scheelite-type barium molybdate(VI) (I4_1/a), (101)-oriented surface; DFT (r2SCAN); surface energy 0.54 J/m2
CaLa3H8 (Pm-3m), (111) surface; DFT (r2SCAN); surface energy 0.59 J/m2
MnAl3 intermetallic (I4/mmm), (213)-oriented surface; DFT (r2SCAN); surface energy 1.21 J/m2
titanium osmium antimonide Ti10OsSb5 (I422), (310)-oriented surface; DFT (r2SCAN); surface energy 1.52 J/m2
Rb3Hg4Bi2 intermetallic (C2/m), (310)-oriented surface; DFT (PBEsol); surface energy 0.27 J/m2
dibismuth tetroxide(111) surface (C2/c); r²SCAN+rVV10 (remark: may be polar); surface energy 1.11 J/m2
In2GeI8(110) surface (C2/m); r²SCAN+rVV10; surface energy 0.10 J/m2
rubidium lithium lead oxide RbLiPbO3 (P2_1/m), (10-1)-oriented surface; r²SCAN+rVV10; surface energy 0.53 J/m2
hafnium tantalum boride HfTaB2 (Amm2), (015)-oriented surface; DFT (r2SCAN); surface energy 3.15 J/m2
yttrium nickel germanide Y4NiGe8 (Pmm2), (001)-oriented surface, spin polarization neglected; DFT (r2SCAN); surface energy 1.10 J/m2
manganese iron boride MnFeB3 (Cmcm), (111)-oriented surface; DFT (r2SCAN); surface energy 1.93 J/m2
CaZr2Ir2 intermetallic (I4/mmm), (101)-oriented surface; DFT (r2SCAN); surface energy 1.52 J/m2
CdSe (Fm-3m), (210) surface; DFT (r2SCAN); surface energy 0.43 J/m2
YNi5 (P6/mmm), (11-21) surface; DFT (r2SCAN); surface energy 2.06 J/m2
Y2IrO6 (P212121), (011) surface; DFT (r2SCAN); surface energy 1.19 J/m2
iron rhodium boride FeRh6B3 (Cmc2_1), (021)-oriented surface; DFT (r2SCAN); surface energy 2.13 J/m2
thorium nickel germanide Th4NiGe8 (Pmm2), (110)-oriented surface, spin polarization neglected; DFT (r2SCAN); surface energy 1.14 J/m2
MgSiAsP(221) surface (Cc); DFT (r2SCAN); surface energy 0.84 J/m2
Fe2MoAl intermetallic (Fm-3m), (111)-oriented surface; DFT (r2SCAN); surface energy 2.65 J/m2
barium iron niobium oxide Ba4FeNbO8 (P2_1/c), (102)-oriented surface; r²SCAN+U; surface energy 0.67 J/m2
SrBaNBr(01-15) surface (R-3m); r²SCAN+rVV10; surface energy 0.52 J/m2
Th3B2C3(011) surface (P2/m); DFT (r2SCAN); surface energy 1.58 J/m2
Mn5Co2 intermetallic (R-3m), (10-14)-oriented surface; DFT (r2SCAN); surface energy 2.23 J/m2
nickel tantalum oxide Ni2Ta8O15 (C2/c), (11-1)-oriented surface; DFT (r2SCAN); surface energy 1.16 J/m2
silver indium iodide AgInI4 (I-4), (101)-oriented surface; r²SCAN+rVV10; surface energy 0.21 J/m2
Zr2Zn intermetallic (I4/mmm), (105)-oriented surface; DFT (r2SCAN); surface energy 1.76 J/m2
vanadium carbide V3C (P6_322), (21-31)-oriented surface; DFT (r2SCAN); surface energy 2.96 J/m2
indium aluminum nitride In3AlN4 (Cm), (111)-oriented surface; DFT (r2SCAN) (remark: may be polar); surface energy 1.68 J/m2
AgCdAlTe3 (Cc), (110) surface; r²SCAN+rVV10; surface energy 0.43 J/m2
Ni2GeP (Pbcm), (120) surface, no spin; DFT (r2SCAN); surface energy 1.32 J/m2
LaAu intermetallic (Pnma), (101)-oriented surface; DFT (r2SCAN); surface energy 0.92 J/m2
Ba3Sb2O8(0001) surface (R-3m); DFT (r2SCAN); surface energy 0.67 J/m2